Calculated properties

InGaZnO4 (IGZO) in P2/m, Tc incorporated on the Ga sublattice, ordered cations, spin moment of 1 μB in the +3 charge state and 2 μB in the +2 charge state by DD-r2SCAN + one-dimensional multiphonon theory with HSE06 coupling (remark: the repulsion is overstated; such values missed their lab check badly, and real capture can be far faster) -> direct multiphonon capture cross-section at 300 K (hole capture at charge +2) 1.2e-21 cm²